GGA-PBEsol predicts that Na2HgBr2Cl2 (space group Cmmm) has a ⟨ε∞⟩ of 3.461 and a long-wavelength index of refraction (isotropic average) of 1.860.